Computed values

r2SCAN+rVV10 predicts that C₁₂H₁₂CoN₄O₄ in C2/c, #15 has an average partial charge on cobalt by Bader partitioning of 1.40 e, an average partial charge on oxygen by Bader partitioning of -1.25 e and an average partial charge on nitrogen by Bader partitioning of -1.33 e.
r2SCAN meta-GGA gives ScFe₂Al₁₀ in Cmcm, #63 an average partial charge on iron by Bader partitioning of -4.99 e and an average partial charge on aluminum by Bader partitioning of 0.85 e.
r2SCAN+rVV10 gives BaCe₂CuSe₅ in I4/mcm, #140 an average partial charge on barium by Bader partitioning of 1.48 e, an average partial charge on cerium by Bader partitioning of 1.78 e, an average partial charge on copper by Bader partitioning of 0.43 e and an average partial charge on selenium by Bader partitioning of -1.10 e.
r2SCAN meta-GGA predicts that UPt₅ in F-43m, #216 has an average partial charge on uranium by Bader partitioning of 1.94 e and an average partial charge on platinum by Bader partitioning of -0.39 e.
r2SCAN meta-GGA gives Ni₂Pd₃Zn in Cmmm, #65 an average partial charge on nickel by Bader partitioning of 0.30 e, an average partial charge on palladium by Bader partitioning of -0.37 e and an average partial charge on zinc by Bader partitioning of 0.50 e.
r2SCAN+rVV10 gives C15H22AlNO in P-1 an average partial charge on hydrogen by Bader partitioning of 0.01 e and an average partial charge on carbon by Bader partitioning of -0.01 e.
r2SCAN+rVV10 predicts that BaCeNiSe₄ in P2₁/m, #11 has an average partial charge on barium by Bader partitioning of 1.45 e, an average partial charge on cerium by Bader partitioning of 1.83 e, an average partial charge on nickel by Bader partitioning of 0.46 e and an average partial charge on selenium by Bader partitioning of -0.94 e.
r2SCAN meta-GGA predicts that Heusler Fe₂CrSi has an average partial charge on silicon by Bader partitioning of -0.02 e.
r2SCAN meta-GGA gives BaSrInGa in F-43m an average partial charge on barium by Bader partitioning of 1.10 e, an average partial charge on strontium by Bader partitioning of 1.30 e, an average partial charge on indium by Bader partitioning of -1.24 e and an average partial charge on gallium by Bader partitioning of -1.16 e.
r2SCAN+rVV10 predicts that Rb2MgPaS4 in P2/m has an average partial charge on rubidium by Bader partitioning of 0.79 e, an average partial charge on magnesium by Bader partitioning of 1.71 e, an average partial charge on protactinium by Bader partitioning of 2.24 e and an average partial charge on sulfur by Bader partitioning of -1.39 e.
r2SCAN+rVV10 gives C34H20 in C2 an average partial charge on carbon by Bader partitioning of -0.04 e and an average partial charge on hydrogen by Bader partitioning of 0.07 e.
r2SCAN meta-GGA predicts that HfTi₃ in P6₃/mmc, #194 has an average partial charge on hafnium by Bader partitioning of -0.73 e and an average partial charge on titanium by Bader partitioning of 0.27 e.
r2SCAN meta-GGA predicts that Ba₅SrPd in Immm, #71 has an average partial charge on barium by Bader partitioning of 0.49 e, an average partial charge on strontium by Bader partitioning of -0.63 e and an average partial charge on palladium by Bader partitioning of -1.84 e.
r2SCAN meta-GGA gives Ni₇Pt₅ in C2/m, #12 an average partial charge on nickel by Bader partitioning of 0.30 e and an average partial charge on platinum by Bader partitioning of -0.41 e.
r2SCAN+rVV10 predicts that Y₁₀Os₂Br₁₅ in P-1, #2 has an average partial charge on yttrium by Bader partitioning of 1.75 e, an average partial charge on osmium by Bader partitioning of -2.97 e and an average partial charge on bromine by Bader partitioning of -0.77 e.
r2SCAN meta-GGA predicts that CoFeRh4S8 in F-43m has an average partial charge on cobalt by Bader partitioning of 0.88 e, an average partial charge on iron by Bader partitioning of 1.04 e, an average partial charge on rhodium by Bader partitioning of 0.63 e and an average partial charge on sulfur by Bader partitioning of -0.56 e.